First-principles data

compound  space group  system  theory  remark  result
InGaZnO4 (amorphous, surface OH: 6.9 nm⁻²)  -  band of the rock of CH3 bonded to C (mixed with the C-C stretch of CH3 bonded to C; the 3rd highest in wavenumber of 3 such; 2 modes per cell) at the reacting site before the step O-H* + O-SiH2(NHtBu)* → (O)2SiH2* + tBuNH2 (earlier: SiH2(NHtBu)2 binds at O-H and loses NHtBu as tBuNH2), 1.2 nm² cell  r2SCAN+rVV10  not checked against measurements; one small patch, and a learned potential made the glass  infrared intensity (per cell, field normal to the surface) 0.2 km/mol
one additional Br atom incorporated in an amorphous W2N matrix  -  mean over cells, most stable site half filled in equilibrium with ideal Br2 gas  DFT (r2SCAN)  not checked against measurements; the glass itself settled at a site, which makes this unsure; a most stable site has a host atom moved to another place, and a lower one may have been missed; a site's energy may be too low, if the glass itself settled; a learned potential made the glass  log10 of the gas pressure in bar (25 °C) 41.9; log10 of the gas pressure in bar (100 °C) 35.4; log10 of the gas pressure in bar (400 °C) 23.7
gas-phase dipolar dissociation e⁻ + Mn(SiH3)(CO)5 → Mn(SiH3)(CO)4⁻ + CO⁺ + e⁻  -  -  B2GP-PLYP-D3(BJ)//ωB97X-D3(BJ)  not checked against measurements  thermochemical threshold energy at 0 K 13.03 eV
β-Si3N4(0001) with 6.0 NH2 and 6.0 NH per nm²  -  band of the bend of NH bonded to two B and Si (mixed with the bend of NH bonded to two Si; the lower in wavenumber of 2 such; one mode per cell) at the reacting site after the step N-H* + B2H6 → N-B2H5* + H2, 1.5 nm² cell  rev-vdW-DF2  such values missed their lab check in r2SCAN+rVV10; the product may have lower forms  harmonic wavenumber 1157 cm-1
a-HfO2 functionalized with OH at 6.7 groups/nm²  -  Br atom (in Br3Si; bonded to Si; one of 3 alike) of reacted SiBr4 (split into Br3Si (on O) and Br (on Hf)), coverage 0.84 per nm²  r2SCAN+rVV10  one small patch, and a learned potential made the glass; other products may be lower  bond length Br-Si 2.20 Å; height above the adsorbate-free surface's top heavy atom 2.9 Å
amorphous In-Zn-O with In:Zn = 1:5  -  H atom (neighbours Zn at 1.66 Å (which has 3 O), Zn at 1.69 Å (3 O); nearest O at 2.61 and 2.67 Å) at an O vacancy holding two H (charge +2; as one H on metal and a hydroxyl; the missing O was bonded to 4 Zn; nearest metals Zn at 1.9 Å, Zn at 2.0 Å, Zn at 2.2 Å, Zn at 2.4 Å and Zn at 2.7 Å)  DFT (r2SCAN)  such values missed their lab check, which had only other elements; a learned potential made the glass  quadrupole coupling C_Q of ²H 0.056 MHz; field-gradient asymmetry η 0.56
wurtzite AlN  P63mc  Hf on Al's site next to Si on Al's site, charge +1, spin 1/2, about C1 symmetry, nucleus: Al with 4 N at 1.87 to 1.95 Å, 3.26 Å from the atom with the most spin  hybrid DFT (HSE06)  sensitive to the k-mesh  quadrupole coupling eQVzz/h of ²⁷Al 4.19 MHz; field-gradient asymmetry η 0.65; net spin on the atom (in its Voronoi cell) 0.010 electrons; net s spin on the atom (in its PAW sphere) 0.001 electrons; net p spin on the atom (in its PAW sphere) 0.003 electrons; net d spin on the atom (in its PAW sphere) 0.001 electrons
aniline adsorbed on zinc-blende ZnS(110), with one H2S for each top Zn, a third of them split into SH and H  -  coverage 0.82 per nm², reacted: its N on 1 Zn, H2S came loose from the slab, and in the surface 1 S-Zn bond opened  r2SCAN+rVV10  not checked against measurements; other products may be lower  reactive adsorption energy from the gas (negative if exothermic) -0.82 eV
atomic C on the stepped Ru(10-15) surface  -  1.0 C atoms/nm², most stable site  BEEF-vdW on rescaled rev-vdW-DF2 geometries  the same calculation in rev-vdW-DF2 missed its lab check on pure metals  adsorption energy (C taken from gaseous CH4 minus 2 H2, negative if exothermic) 1.20 eV
rhombohedral barium titanate  -  Sc_Ba defect  hybrid DFT (HSE06)  this method missed its lab check on levels  zero phonon line (hole capture at charge 0) 3.56 eV; relaxation energy (hole capture at charge 0) 1.00 eV; mean phonon energy (hole capture at charge 0) 74 meV; lower bound on the Huang Rhys factor (hole capture at charge 0) 13.4; classical barrier to nonradiative capture (hole capture at charge 0) 1.65 eV; emission peak if radiative (hole capture at charge 0) 2.56 eV
NO adsorbed on the Si-terminated HfSi(210) surface (b < c < a)  -  -  r2SCAN+rVV10//rev-vdW-DF2  the same calculation in rev-vdW-DF2 missed its lab check on binding energies  harmonic free energy of adsorption at 10 Pa (200 °C) -2.12 eV; harmonic free energy of adsorption at 10 Pa (300 °C) -1.85 eV; harmonic free energy of adsorption at 10 Pa (400 °C) -1.60 eV
WN  Pm-3m  Os migration by the interstitial mechanism  DFT (r2SCAN)  -  Bader charge of Os (in the lowest state) 0.58 e; magnetic moment of Os (in the lowest state) 0 μB; relaxation volume (in the lowest state) 7.4 Å³; shortest Os-N distance (in the lowest state) 2.04 Å
glassy Si2N2O  -  reaction Si-N + H2S → Si-SH + H-N of one molecule with one Si-N bond, at one 1.73 Å bond picked as typical, with the attacked Si bonded to 1 O and 3 N, and the leaving N to 3 Si at angles of 108° and 111° to the bond, before the molecule comes  r2SCAN+rVV10  a learned potential made the glass  Bader charge of the attacked Si 3.15 e; Bader charge of the leaving N -2.32 e
Si-rich a-SiN:H with 13 at.% H (Si52N56H16 model)  -  reaction Si-N + HBr → Si-Br + H-N of one molecule with one Si-N bond, at one 1.82 Å bond picked as typical, with the attacked Si bonded to 3 N and 1 Si, and the leaving N to 3 Si at angles of 104° and 113° to the bond  r2SCAN+rVV10  the glass is a bond-switching model; the molecule falls apart with no barrier; the attacked bond doesn't fully break  zero-point correction to the reaction energy (from the free gas and the empty glass) 0.17 eV
amorphous Ga-Zn-O with Ga:Zn = 1:5  -  O atom (bonded to 1 Ga and 3 Zn at 1.88 to 2.08 Å) (the higher in coupling of 2 such), defect-free, quenched sample 5  HSE06 on r2SCAN geometries  such values missed their lab check; a learned potential made the glass  quadrupole coupling C_Q of ¹⁷O 2.37 MHz
V_O–F complex near the a-Al2O3/1L-WSe2 interface  -  1.7 Å into the amorphous Al2O3 from interface 1  HISS  one site in one model; shallow levels aren't counted; includes a wider rearrangement of the stack  stable charge with the Fermi level at the VBM of monolayer WSe2 1 e; stable charge with the Fermi level at the CBM of monolayer WSe2 -1 e